cubic Li3Tl (space group Fm-3m), r2SCAN structure by r²SCAN + Boltzmann transport with a constant mean free path (remark: this method missed its lab check) => apparent carrier concentration from the magnitude of the mean Hall coefficient at 295 K 10.1 ×10²² cm⁻³, carrier Hall mobility normalised to a mean free path of 1 nm at 295 K 0.600 cm²/Vs
DB_As (back bonds to two Ga) near the interface between Al2O3 and (001)-oriented GaAs with As termination, 0.7 Å into the GaAs from interface 1, the upper As-terminated (001) face of GaAs against Al2O3, total charge 0, reaction: among the atoms of As• + H2O, a step that breaks O-H and forms As-H and Al-O by HISS (remark: one path at one site in one model; a more direct path may be much lower; the reactants have a lower arrangement; not checked against measurements) => forward energy barrier 0.45 eV